| compound | space group | system | theory | remark | result |
|---|---|---|---|---|---|
| substitutional defect Al_Mo in an unsupported 2H-MoTe₂ sheet one monolayer thick | - | - | HSE06 | such sites, shapes and spins missed their lab check | shortest Al–Te interatomic distance at charge -2 2.72 Å; Bader charge of Al for the defect in charge state -2 1.99 e |
| rhombohedral antimony(III) telluride | - | Al at an interstitial site | HSE06 | this charge state isn't settled | distance between Al and its nearest neighbor Te in the +3 charge state 2.56 Å; distance between Al and its nearest neighbor Te in the +1 charge state 2.63 Å |
| Bi₃SbTe₆ | R3̄m | Al at an interstitial site, an ordered alloy | DD-RSH-CAM | this charge state isn't settled | distance between Al and its nearest neighbor Te in the +3 charge state 2.57 Å; distance between Al and its nearest neighbor Te in the +1 charge state 2.66 Å |
| trigonal Te | P3121 | interstitial Al | r2SCAN+rVV10 | - | distance between Al and its nearest neighbor Te in the +3 charge state 2.60 Å; distance between Al and its nearest neighbor Te in the +1 charge state 2.58 Å; distance between Al and its nearest neighbor Te in the 0 charge state 2.58 Å |